{"compound": "Y2Ni4AuAs3", "space_group": "P-4m2, tetragonal", "method": "DFT (r2SCAN)", "⟨V_Bader⟩(Y) [Å3]": 15.0, "⟨V_Bader⟩(Ni) [Å3]": 13.3, "⟨V_Bader⟩(Au) [Å3]": 20.5, "⟨V_Bader⟩(As) [Å3]": 19.2}